Calculated properties

Q: What does transition-state theory on rev-vdW-DF2//r2SCAN+rVV10 give for the reaction O-H* + MoO2Br2 → O-MoO2Br* + HBr on TiN(111) terminated by a full O overlayer where the next N plane would sit, with one H per three O (0.93 nm² cell, gas at 10 Pa) (remark: this method missed its lab check on sticking probabilities; the path was followed in a higher electronic state)?
A: The log10 of the reaction probability per collision (250 °C) is -3.9.

Q: What does transition-state theory on optB88-vdW//r2SCAN+rVV10 give for the reaction MoOCl4 → MoOCl3* + Cl* at a full inhibitor layer of (dimethylamino)trimethylsilane (bound by SiMe3(NMe2) → SiC5H14N* + ½ H2; 2.0 per nm²), less one molecule per cell, on bare Mo(110) slab (1.54 nm² cell, gas at 10 Pa) (remark: not checked against measurements; an upper limit; with estimated vibrations)?
A: The log10 of the reaction probability per collision (400 °C) is 0.0.